{"compound": "Ge1 Na2 O4 Zn1", "space_group": "Pc, no. 7", "method": "r²SCANh", "ε∞": 2.76, "frequency of the softest optical mode at the Brillouin-zone center [cm-1]": 101, "highest optical phonon frequency for q → 0 including the nonanalytic term [cm-1]": 813}
{"compound": "monoclinic Y₂MoO₆", "method": "r²SCAN0", "ε∞": 3.92, "frequency of the softest optical mode at the Brillouin-zone center [cm-1]": 97, "highest optical phonon frequency for q → 0 including the nonanalytic term [cm-1]": 929}
{"compound": "Ho1 O6 Ta1 Ti1", "space_group": "P2₁/c, no. 14", "method": "r²SCANh", "ε∞": 4.55, "frequency of the softest optical mode at the Brillouin-zone center [cm-1]": 68, "highest optical phonon frequency for q → 0 including the nonanalytic term [cm-1]": 878}
{"compound": "Ca1 Cr1 La1 O6 Ti1", "space_group": "Cm, no. 8", "method": "HSE06, on the structure from r²SCAN", "ε∞": 4.98}
{"compound": "Al1 B6 O18 Sr6 Y1", "space_group": "R3̄, no. 148", "method": "r²SCANh", "ε∞": 2.94, "frequency of the softest optical mode at the Brillouin-zone center [cm-1]": 97, "highest optical phonon frequency for q → 0 including the nonanalytic term [cm-1]": 1374}
{"compound": "Ca2 Nb2 O7", "space_group": "P3̄1m, no. 162", "method": "r2SCAN", "ε∞": 2.83, "frequency of the softest optical mode at the Brillouin-zone center [cm-1]": 115, "highest optical phonon frequency for q → 0 including the nonanalytic term [cm-1]": 953}
{"compound": "bixbyite In₂O₃", "method": "r2SCAN", "ε∞": 4.32, "frequency of the softest optical mode at the Brillouin-zone center [cm-1]": 98, "highest optical phonon frequency for q → 0 including the nonanalytic term [cm-1]": 620, "experiment": "electronic permittivity = 4.08 (single crystal)"}
{"compound": "NaMgPS4", "space_group": "I-4", "method": "HSEsol", "ε∞": 3.50, "frequency of the softest optical mode at the Brillouin-zone center [cm-1]": 44, "highest optical phonon frequency for q → 0 including the nonanalytic term [cm-1]": 612}
{"compound": "ordered Sr₀.₅Ca₀.₅Ga₂O₄", "space_group": "Imm2, no. 44", "method": "r2SCAN", "ε∞": 3.28, "frequency of the softest optical mode at the Brillouin-zone center [cm-1]": 65, "highest optical phonon frequency for q → 0 including the nonanalytic term [cm-1]": 816, "mean wavenumber of the polar vibrational modes [cm-1]": 100}
{"compound": "Li2 Nb4 O11", "space_group": "R3̄c, no. 167", "method": "r²SCANh", "ε∞": 5.12, "frequency of the softest optical mode at the Brillouin-zone center [cm-1]": -79, "highest optical phonon frequency for q → 0 including the nonanalytic term [cm-1]": 910}
{"compound": "tetragonal Ba₂YCu₃O₆", "space_group": "P4/mmm, no. 123", "method": "HSE06, on the structure from r²SCAN+U", "ε∞": 4.57}
{"compound": "BaTiOF4", "space_group": "Pbcn", "method": "HSE06", "ε∞": 2.74, "frequency of the softest optical mode at the Brillouin-zone center [cm-1]": -265, "highest optical phonon frequency for q → 0 including the nonanalytic term [cm-1]": 817}
{"compound": "O6 Sr3 W1", "space_group": "P2₁/c, no. 14", "method": "r²SCANh", "ε∞": 3.76, "frequency of the softest optical mode at the Brillouin-zone center [cm-1]": 71, "highest optical phonon frequency for q → 0 including the nonanalytic term [cm-1]": 815}
{"compound": "Ga1 S1", "space_group": "R3̄m, no. 166", "method": "r2SCAN", "ε∞": 5.82, "experiment": "Ga1 S1 (hexagonal, P63/mmc): electronic permittivity = 6.7 (in the basal plane)"}
{"compound": "Ca2 Mo1 O4", "space_group": "Pbam, no. 55", "method": "HSE06", "ε∞": 4.17, "frequency of the softest optical mode at the Brillouin-zone center [cm-1]": 112, "highest optical phonon frequency for q → 0 including the nonanalytic term [cm-1]": 691}
{"compound": "O24 V1 Zr11", "space_group": "P1, no. 1", "method": "HSE06, on the structure from r²SCAN", "ε∞": 4.61}
{"compound": "Ba1 Cr1 O6 Re1", "space_group": "P312, no. 149", "method": "HSE06, on the structure from r²SCAN", "ε∞": 4.25}
{"compound": "In1 O1 Rb1", "space_group": "C2/m, no. 12", "method": "r2SCAN", "ε∞": 4.95, "frequency of the softest optical mode at the Brillouin-zone center [cm-1]": 56, "highest optical phonon frequency for q → 0 including the nonanalytic term [cm-1]": 474, "lowest IR-active phonon frequency [cm-1]": 72, "static birefringence Δn(0)": 0.738}
{"compound": "O7 Si2 Ti2", "space_group": "C2/m, no. 12", "method": "HSE06, on the structure from r²SCAN", "ε∞": 3.40}
{"compound": "As1 Ga1 O4", "space_group": "C222₁, no. 20", "method": "r²SCANh", "ε∞": 2.64, "frequency of the softest optical mode at the Brillouin-zone center [cm-1]": 66, "highest optical phonon frequency for q → 0 including the nonanalytic term [cm-1]": 993}
{"compound": "tetragonal SiS₂", "method": "B3LYP", "ε∞": 4.44, "frequency of the softest optical mode at the Brillouin-zone center [cm-1]": 114, "highest optical phonon frequency for q → 0 including the nonanalytic term [cm-1]": 573}
{"compound": "O13 Ti8", "space_group": "R3̄, no. 148", "method": "r²SCANh", "ε∞": 14.11, "frequency of the softest optical mode at the Brillouin-zone center [cm-1]": 20, "highest optical phonon frequency for q → 0 including the nonanalytic term [cm-1]": 771}
{"compound": "ordered Ba₀.₂₅Sr₀.₇₅TiO₃", "space_group": "P4/mmm, no. 123", "method": "HSE06", "ε∞": 5.15, "frequency of the softest optical mode at the Brillouin-zone center [cm-1]": -148, "highest optical phonon frequency for q → 0 including the nonanalytic term [cm-1]": 790}
{"compound": "Bi1 O3 Y1", "space_group": "R3c, no. 161", "method": "r²SCANh", "ε∞": 4.53, "frequency of the softest optical mode at the Brillouin-zone center [cm-1]": 77, "highest optical phonon frequency for q → 0 including the nonanalytic term [cm-1]": 625}